First-principles data

| Compound | Symmetry | Case | Method | Remark | Result |
|---|---|---|---|---|---|
| Ta4GaTe4Se4 | F-43m, No. 216 | - | DFT (PBE) | doubtful | density of states within about 0.4 eV of the Fermi energy 0.425 states/eV per atom |
| NbWMo2S8 | P3m1, No. 156 | +1.5% axial strain in the [1-100] direction | PBE+D3(BJ) | doubtful | density of states within about 0.4 eV of the Fermi energy 0.187 states/eV per atom |
| ordered Hf0.2Ti0.8Se2 | P-3m1, No. 164 | (0001)-plane biaxial strain: +2.4% | DFT (PBE) | - | density of states within about 0.4 eV of the Fermi energy 0.293 states/eV per atom |
| TiMoN2 | P-6, No. 174 | - | DFT (PBE) | - | density of states within about 0.4 eV of the Fermi energy 0.184 states/eV per atom |
| Cu4Ga4S3Se5 | P3m1, No. 156 | - | DFT-LDA | - | density of states within about 0.4 eV of the Fermi energy 0.408 states/eV per atom |
| Ta2NbC3 | P-62c, No. 190 | same cell size and shape as Ta2NbN3 | DFT (PBE) | - | density of states within about 0.4 eV of the Fermi energy 0.565 states/eV per atom |
| ordered Ta0.5Nb0.5C | P3m1, No. 156 | same cell size and shape as TaNbN2 | r2SCAN meta-GGA | - | density of states within about 0.4 eV of the Fermi energy 0.610 states/eV per atom |
| Zr2WMoS8 | P3m1, No. 156 | under 1 GPa pressure | vdW-DF-C09 | doubtful | density of states within about 0.4 eV of the Fermi energy 0.165 states/eV per atom |
| TiS | Pnma, No. 62 | same cell size and shape as TiSe | DFT (PBEsol) | - | density of states within about 0.4 eV of the Fermi energy 0.685 states/eV per atom |
| Nb5P6 | P63/mcm, No. 193 | (0001)-plane biaxial strain: +1.5% | DFT (PBEsol) | - | density of states within about 0.4 eV of the Fermi energy 0.460 states/eV per atom; energy difference ΔE with respect to the unstrained lattice 5.136 meV atom⁻¹; ⟨σ∥⟩ (tension positive) 3.360 GPa |
| Li4Ga4S3Se5 | P3m1 | on the lattice of In4Ga4S3Se5 | PBE+D3(BJ) | - | density of states within about 0.4 eV of the Fermi energy 0.299 states/eV per atom |
| Mn2PBr | Cm, No. 8 | uniaxial [100] strain of +2%, laterally clamped | r2SCAN meta-GGA | - | density of states within about 0.4 eV of the Fermi energy 0.197 states/eV per atom; max. atomic spin moment ms 4.002 μB |
| HfZr2N3 | P-3m1, No. 164 | (0001)-plane biaxial strain: +2% | DFT (PBE) | - | density of states within about 0.4 eV of the Fermi energy 0.333 states/eV per atom; energy difference ΔE with respect to the unstrained lattice 12.17 meV atom⁻¹; ⟨σ∥⟩ (tension positive) 8.290 GPa |
| Nb3N2O3 | Cmc21, No. 36 | - | WC | - | density of states within about 0.4 eV of the Fermi energy 0.279 states/eV per atom |
| RhIr5Al6 | P4/mmm, No. 123 | same cell size and shape as RhCo5Al6 | r2SCAN meta-GGA | - | density of states within about 0.4 eV of the Fermi energy 0.163 states/eV per atom |
| Pt8In2Se | P4/mmm | - | r2SCAN meta-GGA | - | density of states within about 0.4 eV of the Fermi energy 0.391 states/eV per atom |
| Ba3Fe2O5Se | P4/mmm, No. 123 | - | DFT (PBEsol) | - | density of states within about 0.4 eV of the Fermi energy 0.397 states/eV per atom; DOS spin polarization near EF -26.55 %; max. atomic spin moment ms 3.228 μB |
| TaNbW2S4Se4 | P-6m2 | +0.8% biaxial strain in the (0001) plane | PBE+D3(BJ) | - | density of states within about 0.4 eV of the Fermi energy 0.407 states/eV per atom; energy difference ΔE with respect to the unstrained lattice 1.769 meV atom⁻¹; ⟨σ∥⟩ (tension positive) 1.912 GPa |
| CaMg14W | P-6m2 | - | DFT-LDA | - | density of states within about 0.4 eV of the Fermi energy 0.601 states/eV per atom |
| CoPdSi4 | R-3m, No. 166 | -3% axial strain in the [0001] direction | DFT-LDA | doubtful: the average over energy may be far from the value at the Fermi level itself, and can even change the other way | density of states within about 0.4 eV of the Fermi energy 0.225 states/eV per atom |
| Fe2Pt3 | R-3m, No. 166 | ferromagnetic (11-20) planes stacked antiferromagnetically | rev-vdW-DF2 | - | density of states within about 0.4 eV of the Fermi energy 1.254 states/eV per atom; max. atomic spin moment ms 2.388 μB; relative energy vs. the run started from ferromagnetic order 116.6 meV per Fe atom |
| Hf2Zr5N7 | C2/m, No. 12 | C2/m site ordering, fraction of unlike pairs = 33% | r2SCAN meta-GGA | - | density of states within about 0.4 eV of the Fermi energy 0.312 states/eV per atom; E_rel (reference: C2/m ordering, 38% unlike pairs) 3.585 meV atom⁻¹ |
| LiCu3In2 | P-3m1, No. 164 | - | AM05 | - | density of states within about 0.4 eV of the Fermi energy 0.353 states/eV per atom |
| hP12-WB2 | P63/mmc, No. 194 | under 8 GPa pressure | optB88-vdW | - | density of states within about 0.4 eV of the Fermi energy 0.264 states/eV per atom |